DFT results

Crystal, System, Functional, Remark, ΔE/A [meV/Å^2]
GaSe-type AlTe monolayer on a polar α-In2Se3 monolayer, "1×1 on 1×1 cells, the polar layer strained to fit, as the polar layer's dipole switches from away from GaSe-type AlTe to toward it", optB86b-vdW, not checked against measurements; sensitive to the choice of valence shells, 1.72